V_O defect in the vicinity of the interface between HfO₂/SiO₂ and Si₀.₇₅Ge₀.₂₅(001) coherently strained to Si, 2.6 Å into the amorphous SiO2 from interface 1, the upper (001) face of Si0.75Ge0.25 against SiO2, total charge 0, reaction: among the atoms of Si-Si + HF, a step that breaks F-H and forms Hf-O, O-Hf, Si-H and Si-F
functional: RPBE
remark: one path at one site in one model; a more direct path may be much lower; the reactants have a lower arrangement; not checked against measurements
barrier for the forward reaction: 0.65 eV

SiO₂/Si₀.₇₅Ge₀.₂₅(110) strained to Si, Si dangling bond (backed by three Si, a centre of the Pb family) near the interface, 0.9 Å into the Si0.75Ge0.25 from interface 1, total charge 0, reaction: Si-H + H′2 → Si-H′ + HH′
functional: r2SCAN+rVV10
remark: one path at one site in one model; the same calculation in HSE06 missed its lab check
barrier for the forward reaction: 2.61 eV
Ea,rev: 2.59 eV
reaction energy, ΔE: 0.02 eV

a Ga dangling bond (backed by three N) near the interface of SiO2 on the polar faces of Al0.25Ga0.75N, 0.6 Å into the Al0.25Ga0.75N from interface 1, the metal face, (0001), of Al0.25Ga0.75N against SiO2, total charge 0, reaction: among the atoms of Ga-H + H′2, a step that breaks Ga-H and H-H and forms Ga-O and H-H
functional: hybrid DFT (HSE06)
remark: one path at one site in one model; a more direct path may be much lower; the H2 is bound to the site; not checked against measurements
barrier for the forward reaction: 0.64 eV

a regular Si-O bond near the interface of SiO2 on Si0.5Ge0.5(001) strained to Si, 0.6 Å into the Si0.5Ge0.5 from interface 1, total charge 0, reaction: Si-O + H2O → Si-OH + H-O
functional: HISS
remark: one path at one site in one model; not checked against measurements
barrier for the forward reaction: 1.72 eV
Ea,rev: 0.65 eV
reaction energy, ΔE: 1.06 eV

a regular Si-O bond near the interface of nitrided SiO2 on Si(001), 0.9 Å into the amorphous SiO2 from interface 1, total charge 0, reaction: among the atoms of Si-O + H2O, a step that breaks O-H and forms Si-O and O-H
functional: r2SCAN+rVV10
remark: one path at one site in one model; a more direct path may be much lower; a higher saddle may be missing; the reactants have a lower arrangement; not checked against measurements
barrier for the forward reaction: 1.98 eV

As• site back-bonded to two Ga and one As, near the interface of Al₂O₃ grown on As-terminated GaAs(001), 1.6 Å into the GaAs from interface 2, the lower As-terminated (001) face of GaAs against Al2O3, total charge 0, reaction: As-H + H′2 → As-H′ + HH′
functional: HISS
remark: one path at one site in one model; an end point may not be fully relaxed; more than one step, with one saddle converged; the path dips below its start; not checked against measurements
barrier for the forward reaction: 1.00 eV

O vacancy near the amorphous SiO₂/β-Ga₂O₃(2̄01) interface, 5.1 Å into the amorphous SiO2 from interface 1, total charge +1, reaction: Si-H-Si → Si-Si + H on a nearby anion
functional: hybrid DFT (HSE06)
remark: one path at one site in one model; not checked against measurements
barrier for the forward reaction: 2.38 eV

an O vacancy near the interface of HfO2 on Si(001), 1.1 Å into the amorphous HfO2 from interface 1, the upper (001) face of Si against HfO2, total charge +2, reaction: H in the O vacancy + H on a nearby anion → the vacancy + H2
functional: HISS
remark: one path at one site in one model; not checked against measurements
barrier for the forward reaction: 3.11 eV
Ea,rev: 0.05 eV
reaction energy, ΔE: 3.06 eV